{"formula": "KNaLaNbO5", "sg": "P4/nmm", "case": "tin at the niobium position, site fraction 1/4", "xc": "r²SCAN+D3(BJ)-ATM", "net μ_spin per cell [μB]": 1, "max. atomic spin moment ms [μB]": 0.119}
{"formula": "BaNiO2", "sg": "Cmcm", "case": "iridium at the nickel position, site fraction 1/8", "xc": "vdW-DF-cx", "net μ_spin per cell [μB]": 0.962, "max. atomic spin moment ms [μB]": 0.358}
{"formula": "ordered InP0.375As0.25Sb0.375", "sg": "Cm", "case": "neutral vacancy on the indium sublattice (site 8 of 8), 48 atoms/cell", "xc": "r²SCAN", "remark": "doubtful", "net μ_spin per cell [μB]": 0.063, "max. atomic spin moment ms [μB]": 0.038}
{"formula": "rhombohedral KNbO3", "sg": "R3m", "case": "selenium at the niobium position, site fraction 1/9", "xc": "N12", "net μ_spin per cell [μB]": 1, "max. atomic spin moment ms [μB]": 0.183}
{"formula": "CdZn3Sn2O8", "sg": "R-3m", "case": "neutral Zn vacancy, 28-atom cell", "xc": "r²SCAN", "net μ_spin per cell [μB]": 2, "max. atomic spin moment ms [μB]": 0.212}
{"formula": "SrPbHf2O6", "sg": "Amm2", "case": "Bi substituting for Hf, 1 in 6", "xc": "r²SCAN+rVV10", "net μ_spin per cell [μB]": 0.999, "max. atomic spin moment ms [μB]": 0.169}
{"formula": "CsHgFCl2", "sg": "P21/m", "case": "oxygen at the fluorine position, site fraction 1/6", "xc": "vdW-DF-cx", "net μ_spin per cell [μB]": 1, "max. atomic spin moment ms [μB]": 0.841}
{"formula": "K5AuI4", "sg": "I4/mmm", "case": "neutral vacancy on the potassium sublattice (next to 4 Au and 2 I), 30 atoms/cell", "xc": "GGA-PBEsol", "remark": "doubtful", "net μ_spin per cell [μB]": 0.332, "max. atomic spin moment ms [μB]": 0.053}
{"formula": "CsAgZrF6", "sg": "P312", "case": "neutral vacancy on the fluorine sublattice, 54 atoms/cell", "xc": "N12", "remark": "doubtful", "net μ_spin per cell [μB]": 0.000, "max. atomic spin moment ms [μB]": 0.000}
{"formula": "Na2Ga2O2SSe", "sg": "Pm", "case": "lead at the sodium position (4-fold site), site fraction 1/8", "xc": "TASK", "net μ_spin per cell [μB]": 1, "max. atomic spin moment ms [μB]": 0.310}
{"formula": "CuSiO3", "sg": "Pmma", "case": "chromium at the silicon position, site fraction 1/8", "xc": "r²SCAN+rVV10", "remark": "not the ground state", "net μ_spin per cell [μB]": 10}
{"formula": "ordered Mo0.5W0.5O3", "sg": "P4mm", "case": "vanadium at the tungsten position, site fraction 1/4", "xc": "GGA-PBEsol", "remark": "doubtful", "net μ_spin per cell [μB]": 0.104, "max. atomic spin moment ms [μB]": 0.009}
{"formula": "KGeCl3", "sg": "P-1", "case": "neutral Cl vacancy (4-fold site), 30-atom cell", "xc": "r²SCAN+D3(BJ)-ATM", "net μ_spin per cell [μB]": 1, "max. atomic spin moment ms [μB]": 0.217}
{"formula": "okayamalite (Ca2B2SiO7)", "case": "yttrium at the calcium position, site fraction 1/8", "xc": "r²SCAN", "remark": "doubtful: the cell isn't fully relaxed", "net μ_spin per cell [μB]": 1, "max. atomic spin moment ms [μB]": 0.264}
{"formula": "CsClF2", "sg": "C2/m", "case": "neutral native chlorine interstitial, 32 atoms/cell", "xc": "r²SCAN", "net μ_spin per cell [μB]": 1}
{"formula": "thortveitite-type Sc2Si2O7", "case": "niobium at the silicon position, site fraction 1/8", "xc": "optB88-vdW", "net μ_spin per cell [μB]": 0.999, "max. atomic spin moment ms [μB]": 0.555}
{"formula": "Mg2SnZnO4", "sg": "Pmm2", "case": "gold at the zinc position, site fraction 1/4", "xc": "r²SCAN+D3(BJ)-ATM", "net μ_spin per cell [μB]": 1, "max. atomic spin moment ms [μB]": 0.124}
{"formula": "GeBi2Te4", "sg": "R-3m", "case": "tungsten at the bismuth position, site fraction 1/8", "xc": "DFT-LDA", "net μ_spin per cell [μB]": 2.997, "max. atomic spin moment ms [μB]": 1.901}
{"formula": "Ni2FeTaO6", "sg": "R3", "case": "sulfur at the oxygen position (site 1 of 2), site fraction 1/24", "xc": "GGA-PBEsol", "net μ_spin per cell [μB]": 20, "max. atomic spin moment ms [μB]": 3.689}
{"formula": "beta-MoSi2", "sg": "P6222", "case": "Mn substituting for Si, 1 in 18", "xc": "r²SCAN", "remark": "doubtful: the moment doesn't fit the electron count, so bands are partly filled on this k-mesh", "net μ_spin per cell [μB]": 3.977, "max. atomic spin moment ms [μB]": 3.641}
{"formula": "LiScPb2O6", "sg": "R3", "case": "indium at the lead position (site 1 of 2), 25% In doping", "xc": "GGA-PBEsol", "net μ_spin per cell [μB]": 1, "max. atomic spin moment ms [μB]": 0.241}
{"formula": "CrSeBr", "sg": "P3m1", "case": "neutral vacancy on the selenium sublattice, 27 atoms/cell", "xc": "optB86b-vdW+U", "net μ_spin per cell [μB]": 29, "max. atomic spin moment ms [μB]": 3.769}
{"formula": "Mg3MnO4", "sg": "Cmmm", "case": "neutral vacancy on the manganese sublattice, 32 atoms/cell", "xc": "WC", "net μ_spin per cell [μB]": 4.982, "max. atomic spin moment ms [μB]": 4.274}
{"formula": "orthorhombic CaGe2O5", "case": "gallium at the germanium position (5-fold site), site fraction 1/8", "xc": "MVS", "net μ_spin per cell [μB]": 0.998, "max. atomic spin moment ms [μB]": 0.200}